Computed values

Compound, Symmetry, Case, Theory, Remark, Substitution energy [eV]
NaLaOsH₆, F4̄3m, "magnesium replacing sodium, site fraction 1/8", r2SCAN+D3(BJ), -, 1.50
β-mercury sulfide, F4̄3m, "rhenium replacing mercury, site fraction 1/16", DFT (r2SCAN), doubtful, 1.67